{"formula": "CsNa2As", "sg": "R3m", "xc": "SevenNet-0 (machine-learned potential)", "remark": "without LO-TO splitting", "maximum zone-center phonon frequency (no LO-TO splitting) [1/cm]": 201}
{"formula": "ZrWCoSi2", "sg": "I-4m2", "case": "+3% biaxial strain in the (001) plane", "xc": "DFT-PBEsol", "mean atomic volume [Å³ per atom]": 15.3}